Formula & Symmetry & Functional & Result \\
\hline
rhombohedral K3TaPo3Se & R3m & r2SCAN+rVV10 & average volume of potassium atoms by Bader partitioning 23.7 Å³; average volume of tantalum atoms by Bader partitioning 19.4 Å³; average volume of polonium atoms by Bader partitioning 57.3 Å³; average volume of selenium atoms by Bader partitioning 44.0 Å³ \\
tetragonal ScGeSbO6 & P4_2nm & r2SCAN & average volume of scandium atoms by Bader partitioning 8.1 Å³; average volume of germanium atoms by Bader partitioning 6.2 Å³; average volume of antimony atoms by Bader partitioning 9.0 Å³; average volume of oxygen atoms by Bader partitioning 12.5 Å³ \\